We ran GW (G₀W₀@PBEsol) on Na2Li2InVO6 (No. 8) and found that its calculated band gap is 4.95 eV.
We ran r2SCAN+D3(BJ) on a sheet of LiOH (P4/nmm) (1 layer) and found that its ionization potential is 5.44 eV.
When Cd_Ga in InGaPAs (No. 160) (substituted fraction x = 1/7) is calculated with PW91, the calculated gap between filled and empty levels is 0.000 eV.
When neutral W_i in ordered WS1.25Se0.75 (No. 156) (36 atoms/cell) is calculated with vdW-DF-cx, the net spin moment of the cell is 0.000 μB and the largest spin moment on one atom is 0.000 μB.
When a sheet of 1T-SnSe2 (P-3m1) (3 layers) is calculated with PBE+D3(BJ), the cleavage energy is 0.38 J/m².
When delta-MoN (P63mc) is calculated with DFT (LDA), the density of states within about 0.4 eV of the Fermi level is 0.404 states/eV per atom.
When a neutral Sc vacancy (site 2 of 2) in Sc2In2AlN5 (Imm2) (30-atom cell) is calculated with DFT (PBEsol) (remark: doubtful), the net spin moment of the cell is 0.948 μB.
When the (100) ordered Ge0.5Sn0.5O2 surface (No. 65) (9.8 Å thick film) is calculated with HSE06@PBE, the electron affinity is 7.17 eV.